Simulation summary

Compound, Space group, Case, Method, Remark, Result
VCr2CdO6, "R3, #146", -, PBEsol, -, density of states within about 0.2 eV of the Fermi energy 0.498 states/eV per atom; DOS spin polarization near EF 99.99 %; Voigt–Reuss–Hill shear modulus 74.07 GPa; aggregate Young's modulus Y (VRH) 198.2 GPa; C11 329.3 GPa; C12 181.6 GPa
SnPb4S2Se3, "R-3m, #166", -, r²SCAN, -, calculated band-gap energy 0.4 eV
Ag2InGaSeTe3, P1, P1 order with 50% unlike pairs, HSE06, doubtful: the gap is so narrow that the bands may be crossed or inverted, calculated band-gap energy 0.1 eV
WSnSe4, "P2/m, #10", -, rev-vdW-DF2, -, average nearest-neighbor distance at the 6-coordinate W site 2.555 Å
GaNiRu2Sc4, "R-3m, #166", -, r²SCAN, -, density of states within about 0.2 eV of the Fermi energy 0.444 states/eV per atom
ScLa2Te, "R-3m, #166", -, HSE06, -, bulk elastic modulus 40 GPa
Al3PtIr2, "P4/mmm, #123", -, rev-vdW-DF2, without LO-TO splitting, highest optical phonon frequency at Γ 402 cm^-1
CuCa, "P63/mmc, #194", -, r²SCAN, -, "C44 9.34 GPa; Hill-averaged Poisson ratio 0.308; speed of sound (longitudinal, polycrystalline) 3.914 km/s; transverse sound velocity vt of the polycrystalline aggregate 2.061 km/s; Debye temperature from elastic wave velocities 230.1 K"
LiNi2AgSc4, "R-3m, #166", -, PBEsol+DMFT, -, maximum long-time d-shell magnetic moment in the paramagnetic phase 0.057 μB; largest instantaneous d-shell moment m_inst 1.024 μB; ratio of the quasiparticle effective mass to the band mass 1.069
TaMnSe3, "P21/m, #11", at 4 GPa, r²SCAN+rVV10, doubtful: this method may have relaxed the cell to another structure than the given one, density of states within about 0.2 eV of the Fermi energy 0.491 states/eV per atom; highest spin moment of any atom 4.055 μB
MoIrRu3Ni3, P-4m2, on the lattice of MoIrCo3Ni3, LDA, -, density of states within about 0.2 eV of the Fermi energy 0.957 states/eV per atom
CoAg2Cu2, I4/mmm, -, LDA, -, formation energy 0.2 eV/atom
SrTlO6I, P312, -, PBEsol, -, volume per atom 15 Å³ per atom
ruthenocene (C10H10Ru), -, -, LAK, -, electron band mass 1.19 m₀
SrCaCu2O4, I4/mmm, -, PBEsol, -, formation energy -1.8 eV/atom
La2Ti2O7, P21, -, HSE06, doubtful: it includes the strain energy of another functional's geometry, formation energy -3.5 eV/atom